DFT results

At the r2SCAN level, CoRu3Sb9Te3 (space group R3) shows a bulk modulus K of 95 GPa.

At the r2SCAN+rVV10 level, a trigonal SnO(11-22) slab (space group P31c, No. 159) shows a γ_surf of 0.50 J/m^2.

At the r2SCAN level, a monoclinic WSc2C3(10-1) slab (space group C2/m, No. 12) shows a vacuum work function of 3.98 eV.

According to r2SCAN, tetragonal Ga5AuBe10Cu4S20 (space group I-4, No. 82) has a magnetic moment of 0.00 μB per atom.

According to r2SCAN+U, from the elastic constants, orthorhombic FeSbO4 (space group Cmmm, No. 65) has a compressional wave speed in the polycrystal of 7.53 km s⁻¹, a vt (polycrystal) of 4.14 km s⁻¹ and an elastic Debye temperature of 601 K.

At the r2SCAN level, tetragonal Al4Ga (space group I4/mmm, No. 139) shows a D_calc of 3.65 g/cm^3, a ΔE vs. competing phases of 37 meV/atom, a cohesive energy Ec of 3.40 eV/atom and a density of states at the Fermi level of 0.38 per eV per atom.

According to r2SCAN+rVV10, CdSb2 (space group I4122) has a magnetic moment of 0.00 μB per atom.

At the perturbation theory (r2SCAN) level, monoclinic Ga2Te3 (space group Cc, No. 9) (temperature: 600, bands: hse06, carriers: holes, doping: 19) shows a high-frequency dielectric constant ε∞ used in the AMSET calculation of 9.9.